Simulation summary

Zn₂NiSi (#119) was studied in GGA-PBEsol, where its near-Fermi-level density of states (DOS, window half-width ≈ 0.2 eV) equals 0.487 states/eV per atom and its ⟨vF⟩ equals 5.794 10⁵ m/s.
RuCu3 (Cmmm) was studied in vdW-DF2, where its mean atomic volume equals 13.8 Å³ per atom.
Within mBEEF, GaTi₆As₂ (#189) is found to have a mean atomic volume of 16.0 Å³ per atom.
LaRuC2 (Cmcm) was studied in r²SCAN, where its near-Fermi-level density of states (DOS, window half-width ≈ 0.2 eV) equals 0.523 states/eV per atom.
Within GGA-PBEsol, LaGeN2F (Cmcm) (-0.8% uniaxial strain along [100]) is found to have a theoretical direct band gap of 1.352 eV.
Within r²SCAN, Cu₃Mg₃S₄Te₂ (#156) (at 2 GPa) is found to have a minimum optical phonon frequency ω_min at the Γ point (imaginary modes negative) of 10.36 cm⁻¹.
Na₃TeO₄Cl (#215) was studied in GGA-PBEsol (remark: without LO-TO splitting), where its ω_max(Γ) equals 763 cm⁻¹.
NbMoS₂Se₂ (#187) (on the lattice of MoVS2Se2) was studied in LDA, where its theoretical bandgap energy equals 0.00 eV.